Computed values

According to r2SCAN+U, ZnNi2IrO6 (space group R3, #146) has a mean Bader charge (Zn) of 1.41 e, a mean Bader charge (Ni) of 1.37 e, a mean Bader charge (Ir) of 2.17 e and a mean Bader charge (O) of -1.05 e.
According to r2SCAN, AlGeI (space group Cmcm, #63) has a r2SCAN gap without the coupling of 0.69 eV.
At the r2SCAN level, Cs2Cu2F7 (space group C2/m, #12) shows an electrons per atom (filled shells, Cs 5p) of 5.9, a band centre from the valence band top (filled shells, Cs 5p) of -5.63 eV, an electrons per atom (filled shells, Cu 3d) of 9.0, a band centre from the valence band top (filled shells, Cu 3d) of -2.11 eV, an electrons per atom (filled shells, F 2p) of 5.7 and a band centre from the valence band top (filled shells, F 2p) of -2.85 eV.
According to r2SCAN+rVV10 shifted to the HSE06 gap, Cs2PbUS4 (space group P2/m, #10) has a computed onset above band gap of 0.34 eV, an onset of direct absorption at 10 per μm of 3.03 eV, a direct absorption at 589 nm of 0.00 per μm and an efficiency of an ideal solar cell 0.5 μm thick by direct absorption of 8.2 %.